Within r²SCAN, a free-standing (111) nanofilm (thickness 0.62 nm) of nickel disilicide (Fm-3m) (atomic layers: 6, termination: Si on Ni (both surfaces), as-cut outer layer spacing: 0.78 Å, adsorbate: Cl (ordered, top surface, 8 atoms/nm²), temperature: 300 K, current direction: [10-1], projection: atomic spheres) is found to have a fraction of the ballistic conductance carried by the adsorbed Cl atoms of 6.7 %, a fraction of the ballistic conductance carried by layer 1 from the top (Si) of 8.8 %, a fraction of the ballistic conductance carried by layer 2 from the top (Ni) of 31.1 %, a fraction of the ballistic conductance carried by layer 3 from the top (Si) of 7.0 %, a fraction of the ballistic conductance carried by layer 4 from the top (Si) of 7.5 % and a fraction of the ballistic conductance carried by layer 5 from the top (Ni) of 29.0 %.
A free-standing (10-10) nanofilm (thickness 0.7 nm) of ruthenium metal (P63/mmc) (6-atomic-layer film at 300 K, current flow parallel to [1-210], two Ru-terminated surfaces with a first interlayer distance of 0.78 Å as cleaved, 8.7 ordered O adatoms per nm² on the upper one, from atomic-sphere projection weights) was studied in r²SCAN (remark: magnetic here, unlike the bulk, perhaps spuriously; functionals differ widely on its moments), where its relative contribution of atomic layer 6 from the top to the ballistic conductance equals 16.7 %.
Within r²SCAN, a free-standing (100) nanofilm (thickness 0.66 nm) of cobalt monosilicide (P213) (from projections on atom-centered spheres, film 12 atomic layers thick, both surfaces ending in Co/Si and cut 0.87 Å above the next Co/Si layer, ordered adsorption of 5.2 N atoms per nm² on the upper one, current flow at 300 K along the in-plane <100> direction that conducts better) (remark: magnetic here, unlike the bulk, perhaps spuriously; functionals differ widely on its moments) is found to have a fraction of the ballistic conductance carried by the adsorbed N atoms of 3.2 %, a fraction of the ballistic conductance carried by layer 1 from the top (Co) of 11.1 %, a fraction of the ballistic conductance carried by layer 2 from the top (Si) of 2.3 %, a fraction of the ballistic conductance carried by layer 3 from the top (Si) of 1.3 %, a fraction of the ballistic conductance carried by layer 4 from the top (Co) of 15.0 % and a fraction of the ballistic conductance carried by layer 5 from the top (Co) of 9.4 %.
A free-standing 0.44 nm thick (100) film of CoSi2 (Fm-3m) (3 atomic layers, both faces Si-terminated, 300 K, current along [011], by projection on atomic spheres) was studied in r²SCAN, where its fraction of the ballistic conductance carried by layer 1 from the top (Si) equals 23.2 % and its fraction of the ballistic conductance carried by layer 2 from the top (Co) equals 53.5 %.
A free-standing (010) nanofilm (thickness 2.34 nm) of nickel monosilicide (Pnma) (14 monolayers, 300 K, transport along [100], projected onto atomic spheres) was studied in r²SCAN, where its fraction of the ballistic conductance carried by layer 1 from the top (Ni/Si) equals 9.6 %, its fraction of the ballistic conductance carried by layer 2 from the top (Ni/Si) equals 6.9 %, its fraction of the ballistic conductance carried by layer 3 from the top (Ni/Si) equals 6.5 %, its fraction of the ballistic conductance carried by layer 4 from the top (Ni/Si) equals 6.6 %, its fraction of the ballistic conductance carried by layer 5 from the top (Ni/Si) equals 6.6 % and its fraction of the ballistic conductance carried by layer 6 from the top (Ni/Si) equals 6.7 %.
Within r²SCAN, a free-standing (110) nanofilm (thickness 2.32 nm) of ruthenium aluminide (Pm-3m) (11 monolayers, 300 K, transport along [001], projected onto atomic spheres) (remark: magnetic here, unlike the bulk, perhaps spuriously; functionals differ widely on its moments) is found to have a fraction of the ballistic conductance carried by layer 1 from the top (Al/Ru) of 9.5 %, a fraction of the ballistic conductance carried by layer 2 from the top (Al/Ru) of 8.6 %, a fraction of the ballistic conductance carried by layer 3 from the top (Al/Ru) of 8.8 %, a fraction of the ballistic conductance carried by layer 4 from the top (Al/Ru) of 9.2 %, a fraction of the ballistic conductance carried by layer 5 from the top (Al/Ru) of 9.0 % and a fraction of the ballistic conductance carried by layer 6 from the top (Al/Ru) of 9.5 %.
Within r²SCAN, a free-standing 1.85 nm thick (010) film of TiSi2 (Fddd) (with a the shortest axis and c the longest, 27 atomic layers, both faces Si-terminated and cut 0.72 Å above the next Ti layer, 300 K, current along [100], by projection on atomic spheres) is found to have a fraction of the ballistic conductance carried by layer 13 from the top (Si) of 0.9 %, a fraction of the ballistic conductance carried by layer 14 from the top (Ti) of 8.0 %, a fraction of the ballistic conductance carried by layer 15 from the top (Si) of 0.9 %, a fraction of the ballistic conductance carried by layer 16 from the top (Si) of 0.9 %, a fraction of the ballistic conductance carried by layer 17 from the top (Ti) of 8.4 % and a fraction of the ballistic conductance carried by layer 18 from the top (Si) of 0.8 %.
A suspended 0.8 nm diameter [110]-oriented nanowire of PtAl intermetallic (P213) (longitudinal transport at 300 K, one 24-atom Al12Pt12 unit per period, from projections onto atom-centered spheres) was studied in r²SCAN, where its ballistic conductance projected onto the under-coordinated atoms, normalised to the total equals 92.0 %.